DFT results

Crystal, Symmetry, System, Functional, "Near-Fermi-level density of states (DOS, window half-width ≈ 0.2 eV) [states/eV per atom]"
tantalum molybdenum arsenide (TaMoAs2), P-3m1, "(10-10) facet, film thickness 11.5 Å", r2SCAN meta-GGA, 0.512
(101) intermetallic Ta5Pd surface, P4/mmm, film thickness 12.4 Å, HSE06 hybrid DFT, 0.687
Nb4WSi3, I4/mcm, "(101) surface, 9.0 Å film", HSE06 hybrid DFT, 0.351
(110) intermetallic Sc5Co4Cu surface, P4/mmm, film thickness 4.3 Å, GGA-PBEsol, 1.067